DFT results

Q: What does optB88-vdW//rev-vdW-DF2 give for the reaction IrH(CO)4* → Ir(CO)4* + H* on Ir(111) precovered with 5.8 NH per nm² (1.03 nm² cell) (remark: the same calculation in rev-vdW-DF2 missed its lab check on clean surfaces' barriers; the layer rearranges into a higher form than its reference, and a lower one may exist; an adsorbed state may be short-lived)?
A: The energy barrier for the surface reaction from the adsorbed initial state is 0.12 eV.